Computed values

crystal; symmetry; functional; calculated least direct gap [eV]; calculated band gap with spin-orbit coupling [eV]; density [g/cm³]; energy above competing phases [meV/atom]
Li2CdTiO4; I-42m; r2SCANh; 5.16; 4.36; 4.20; 59